Calculated properties

Q: What does LAK ΔSCF on r2SCAN geometries give for an O atom (neighbours Ga at 1.81 Å (which has 4 O), Zn at 1.92 Å (4 O), In at 2.17 Å (4 O); 3.32 Å from the defect) at an O vacancy (charge 0; the missing O was bonded to 2 In and 1 Ga; nearest metals In at 1.5 Å, Ga at 1.7 Å, In at 2.5 Å, Zn at 3.2 Å and In at 3.5 Å) in amorphous InGaZnO4 of low density (5.53 g/cm³) (remark: not checked against measurements; a learned potential made the glass)?
A: The core-level O 1s binding-energy shift (relative to its element's mean in the defect-free film) is 0.19 eV.